Calculated properties

CdZnSn2Sb4 (space group Ama2)
functional: DFT-PBE
enthalpy of formation: -0.03 eV/atom

BiSbTe2 (space group P3m1)
functional: r²SCAN+D3(BJ)
remark: doubtful: it includes the strain energy of another functional's geometry
enthalpy of formation: -0.18 eV/atom